MgSn2S4 (Fd-3m) / DFT-r2SCAN / smallest principal plasma frequency ħω_p: 3.24 eV / intermediate-to-maximum principal plasma frequency ratio: 1 / solar absorptance of a flat surface: 67 % / visible light transmittance of a film 10 nm thick: 77 % / plasmonic FOM (−Re ε/Im ε) at 633 nm: 0.00 / R(633 nm): 20 %
MgZrTi2N4 (P4/mmm) / DFT-r2SCAN / smallest principal plasma frequency ħω_p: 5.45 eV / intermediate-to-maximum principal plasma frequency ratio: 0.95 / solar absorptance of a flat surface: 48 % / visible light transmittance of a film 200 nm thick: 5 % / plasmonic FOM (−Re ε/Im ε) at 555 nm: 0.00 / R(555 nm): 17 %
monoclinic Cu₃Ge₁₈O₃₂ (Cm, #8), wavelength: 555, thickness: 200 / DFT-r2SCAN / smallest principal plasma frequency ħω_p: 0.52 eV / intermediate-to-maximum principal plasma frequency ratio: 0.69 / R(555 nm): 14 % / plasmonic FOM (−Re ε/Im ε) at 555 nm: 0.00 / lightness L*: 45 / colour coordinate a*: 6
Tb5P2S3 (Immm) / DFT-r2SCAN / smallest principal plasma frequency ħω_p: 5.03 eV / intermediate-to-maximum principal plasma frequency ratio: 0.92 / solar absorptance of a flat surface: 41 % / visible light transmittance of a film 200 nm thick: 7 % / plasmonic FOM (−Re ε/Im ε) at 555 nm: 0.00 / R(555 nm): 8 %
cubic Hf₃LiN₄ (Pm3̄m, #221) / DFT-r2SCAN / smallest principal plasma frequency ħω_p: 5.38 eV / intermediate-to-maximum principal plasma frequency ratio: 1 / solar absorptance of a flat surface: 46 % / visible light transmittance of a film 10 nm thick: 91 % / plasmonic FOM (−Re ε/Im ε) at 633 nm: 0.00 / R(633 nm): 3 %
Ca2LuS3 (P-3m1) / DFT-r2SCAN / smallest principal plasma frequency ħω_p: 1.82 eV / intermediate-to-maximum principal plasma frequency ratio: 1 / solar absorptance of a flat surface: 56 % / visible light transmittance of a film 10 nm thick: 93 % / plasmonic FOM (−Re ε/Im ε) at 633 nm: 0.30 / R(633 nm): 22 %
cubic NdCa₃O₄ (Pm3̄m, #221) / DFT-r2SCAN / smallest principal plasma frequency ħω_p: 4.13 eV / intermediate-to-maximum principal plasma frequency ratio: 1 / solar absorptance of a flat surface: 44 % / visible light transmittance of a film 10 nm thick: 95 % / plasmonic FOM (−Re ε/Im ε) at 633 nm: 2.02 / R(633 nm): 64 %
Li3MgS8 (R-3), wavelength: 633, thickness: 10 / DFT-r2SCAN / smallest principal plasma frequency ħω_p: 1.40 eV / intermediate-to-maximum principal plasma frequency ratio: 1 / photon-energy span of the optically clear window above the lowest-lying plasmon mode: 1.05 eV / R(633 nm): 7 % / plasmonic FOM (−Re ε/Im ε) at 633 nm: 0.00 / lightness L*: 41
orthorhombic ZnCu₂Li₆Ge₃ (Imm2, #44) / r2SCAN+rVV10 / smallest principal plasma frequency ħω_p: 5.51 eV / intermediate-to-maximum principal plasma frequency ratio: 0.97 / solar absorptance of a flat surface: 37 % / visible light transmittance of a film 10 nm thick: 85 % / plasmonic FOM (−Re ε/Im ε) at 633 nm: 0.83 / R(633 nm): 41 %
tetragonal Ti₁₅ZnMg₄N₂₀ (P4/m, #83) / DFT-r2SCAN / smallest principal plasma frequency ħω_p: 5.08 eV / intermediate-to-maximum principal plasma frequency ratio: 0.92 / solar absorptance of a flat surface: 49 % / visible light transmittance of a film 10 nm thick: 67 % / plasmonic FOM (−Re ε/Im ε) at 633 nm: 0.00 / R(633 nm): 12 %
orthorhombic Bi₂SnNa₃ (Cmcm, #63) / r2SCAN+rVV10 / smallest principal plasma frequency ħω_p: 3.68 eV / intermediate-to-maximum principal plasma frequency ratio: 0.98 / solar absorptance of a flat surface: 26 % / visible light transmittance of a film 10 nm thick: 70 % / plasmonic FOM (−Re ε/Im ε) at 1064 nm: 5.43 / R(1064 nm): 82 %
NaCu3S8 (R-3) / DFT-r2SCAN / smallest principal plasma frequency ħω_p: 2.84 eV / intermediate-to-maximum principal plasma frequency ratio: 1 / solar absorptance of a flat surface: 54 % / visible light transmittance of a film 10 nm thick: 86 % / plasmonic FOM (−Re ε/Im ε) at 633 nm: 0.05 / R(633 nm): 21 %
hexagonal AlIn₃Ho₅ (P6₃/mcm, #193), wavelength: 633, thickness: 10 / DFT-PBEsol / smallest principal plasma frequency ħω_p: 1.53 eV / intermediate-to-maximum principal plasma frequency ratio: 0.64 / R(633 nm): 59 % / plasmonic FOM (−Re ε/Im ε) at 633 nm: 0.53 / lightness L*: 77 / colour coordinate a*: 3
Nb2ON2F (Cmmm), wavelength: 633, thickness: 10 / DFT-PBEsol / smallest principal plasma frequency ħω_p: 3.57 eV / intermediate-to-maximum principal plasma frequency ratio: 0.97 / photon-energy span of the optically clear window above the lowest-lying plasmon mode: 0.00 eV / R(633 nm): 16 % / plasmonic FOM (−Re ε/Im ε) at 633 nm: 0.00 / lightness L*: 50
Li3Ti4O8 (P-4m2), wavelength: 555, thickness: 200 / DFT-PBEsol / smallest principal plasma frequency ħω_p: 0.90 eV / intermediate-to-maximum principal plasma frequency ratio: 1 / photon-energy span of the optically clear window above the lowest-lying plasmon mode: 0.58 eV / R(555 nm): 9 % / plasmonic FOM (−Re ε/Im ε) at 555 nm: 0.00 / lightness L*: 44
cubic La₄O₃N (Pm3̄m, #221) / DFT-r2SCAN / smallest principal plasma frequency ħω_p: 5.57 eV / intermediate-to-maximum principal plasma frequency ratio: 1 / solar absorptance of a flat surface: 31 % / visible light transmittance of a film 10 nm thick: 82 % / plasmonic FOM (−Re ε/Im ε) at 633 nm: 2.44 / R(633 nm): 73 %
tetragonal MgNaRbSb (P4/nmm, #129) / DFT-r2SCAN / smallest principal plasma frequency ħω_p: 0.39 eV / intermediate-to-maximum principal plasma frequency ratio: 1 / solar absorptance of a flat surface: 68 % / visible light transmittance of a film 200 nm thick: 0.00 % / plasmonic FOM (−Re ε/Im ε) at 555 nm: 0.00 / R(555 nm): 31 %
rhombohedral Ti₄Hf₃Sc₈ZnN₁₆ (R3m, #160) / DFT-r2SCAN / smallest principal plasma frequency ħω_p: 3.27 eV / intermediate-to-maximum principal plasma frequency ratio: 1 / solar absorptance of a flat surface: 50 % / visible light transmittance of a film 10 nm thick: 80 % / plasmonic FOM (−Re ε/Im ε) at 633 nm: 0.00 / R(633 nm): 19 %
tetragonal IrLaCa₄ (I4/m, #87), wavelength: 633, thickness: 10 / DFT-PBEsol / smallest principal plasma frequency ħω_p: 2.48 eV / intermediate-to-maximum principal plasma frequency ratio: 0.85 / R(633 nm): 61 % / plasmonic FOM (−Re ε/Im ε) at 633 nm: 0.40 / lightness L*: 80 / colour coordinate a*: 1
Na2Zn17 (R-3m), wavelength: 633, thickness: 10 / DFT-PBEsol / smallest principal plasma frequency ħω_p: 5.21 eV / intermediate-to-maximum principal plasma frequency ratio: 1 / R(633 nm): 80 % / plasmonic FOM (−Re ε/Im ε) at 633 nm: 1.14 / lightness L*: 91 / colour coordinate a*: 0.00
YZrN2 (Fd-3m) / DFT-r2SCAN / smallest principal plasma frequency ħω_p: 5.52 eV / intermediate-to-maximum principal plasma frequency ratio: 1 / solar absorptance of a flat surface: 30 % / visible light transmittance of a film 200 nm thick: 5 % / plasmonic FOM (−Re ε/Im ε) at 555 nm: 1.90 / R(555 nm): 62 %
hexagonal Bi₃CuHo₅ (P6₃/mcm, #193), wavelength: 633, thickness: 10 / DFT-r2SCAN / smallest principal plasma frequency ħω_p: 1.73 eV / intermediate-to-maximum principal plasma frequency ratio: 0.57 / R(633 nm): 42 % / plasmonic FOM (−Re ε/Im ε) at 633 nm: 0.00 / lightness L*: 72 / colour coordinate a*: -1
orthorhombic Bi₃CaO₇ (Pnma, #62) / DFT-r2SCAN / smallest principal plasma frequency ħω_p: 0.24 eV / intermediate-to-maximum principal plasma frequency ratio: 0.61 / solar absorptance of a flat surface: 79 % / visible light transmittance of a film 10 nm thick: 75 % / plasmonic FOM (−Re ε/Im ε) at 633 nm: 0.00 / R(633 nm): 19 %
tetragonal dibarium nitride (I4/mcm, #140) / r2SCAN+rVV10 / smallest principal plasma frequency ħω_p: 1.64 eV / intermediate-to-maximum principal plasma frequency ratio: 0.74 / solar absorptance of a flat surface: 74 % / visible light transmittance of a film 10 nm thick: 53 % / plasmonic FOM (−Re ε/Im ε) at 1550 nm: 0.00 / R(1550 nm): 10 %